First-principles data

LAK ΔSCF on r²SCAN geometries predicts that an O atom (neighbours Ga at 1.83 Å (which has 4 O), Zn at 1.93 Å (4 O), Zn at 1.98 Å (5 O); 3.64 Å from the defect) at an O vacancy holding one H (charge -1; as H on metal; the missing O was bonded to 1 In, 1 Ga and 1 Zn; nearest metals Ga at 1.4 Å, In at 1.7 Å, Zn at 2.2 Å, Zn at 3.3 Å and In at 3.5 Å) in non-crystalline InGaZnO4 (remark: not checked against measurements; a learned potential made the glass; metals trap two of the electrons, and in HSE06 such forms are almost never as stable as charge +1; without the cell's charged background, about 0.2 eV higher per unit of positive charge) has a core-electron binding energy shift ΔCEBE of O 1s from the O mean in the defect-free film of -0.23 eV.